{"compound": "cubic BAs", "space_group": "F-43m", "system": "Be on B's site next to interstitial H, charge 0, Cs symmetry", "method": "HSE06 at r2SCAN's lattice", "bond length H-Be (at the defect, 64-site cell, one k-point) [Å]": 1.388}